Crystal  Symmetry  System  Theory  Substitution energy E_sub [eV]
Al7InN8  No. 6  Si-for-N substitution (site 5 of 8), 1 of 16 replaced  GGA-PBEsol  8.05
Al3CuCoRh  No. 5  Ni-for-Rh substitution, 1 of 4 replaced  r²SCAN  0.89